Simulation summary

Q: What does DFT-r2SCAN give for Sr3PtP4 [Immm]?
A: The mean Bader basin volume (Sr) is 19.6 Å³, the mean Bader basin volume (Pt) is 26.2 Å³ and the mean Bader basin volume (P) is 27.5 Å³.

Q: What does DFT-r2SCAN give for Ba8PdAgAu2 [P2/m] (remark: metallic, and in good metals electrons carry most of the heat)?
A: The bulk over shear modulus is 2.29, the longitudinal sound speed is 2.31 km/s, the transverse sound speed is 1.21 km/s, the mean sound speed is 1.35 km/s, the Debye temperature is 110 K and the minimum lattice thermal conductivity is 0.20 W/(m K).

Q: What does r2SCAN with spin–orbit coupling give for Rb2GeOSeS [C2/m]?
A: The valence spin splitting is 0.00 meV, the valence spin splitting coefficient α is 0.00 eV Å, the conduction spin splitting is 0.00 meV and the conduction spin splitting coefficient α is 0.00 eV Å.

Task: estimate the r2SCAN+U result for CsSnMoF6 [Imma].
Answer: volume 19 Å³ per atom

Task: estimate the r2SCAN+rVV10 result for C17H15ClCuN2O2 [P-1].
Answer: electron density of states mass 17 m_e, effective density of conduction states at 300 K 1.7e+21 per cm³, distance to the next conduction band of its spin 0.28 eV, hole mass 4.0 m_e, hole density of states mass 5.8 m_e and effective density of valence states at 300 K 3.5e+20 per cm³

Task: estimate the DFT-r2SCAN result for Zr4ZnGaN2 [P-6m2].
Answer: mean interband ε2 from 800 to 2500 nm 37

Task: estimate the DFT-r2SCAN result for YGe [Cmcm].
Answer: mean Bader charge (Y) 1.51 e and mean Bader charge (Ge) -1.51 e

Q: What does DFT-r2SCAN give for CsPtCuH6 [P312]?
A: The hole mass (in the ab plane) is 0.61 m_e and the hole mass (along c) is 8.1 m_e.